We ran r2SCAN+D3(BJ) on InSbSSe2 (space group P3m1) (+1% uniaxial strain along [11-20], other dimensions held) and found that its mean nearest-neighbour (NN) spacing is 2.718 Å, its shortest Sb–X distance (X in the first shell) is 2.746 Å and its maximum distance from Sb to its first-shell neighbors is 2.915 Å.
We ran HSE06+D3 on Zr$_{3}$Pt$_{2}$S$_{7}$Se$_{3}$ (space group P3m1) and found that its D$_{calc}$ is 5.649 g cm⁻³, its mean nearest-neighbour (NN) spacing is 2.516 Å, its a-axis lattice constant is 3.636 Å, its cell length c is 28.89 Å and its avg. NN distance at the Zr site (6 neighbors) is 2.586 Å.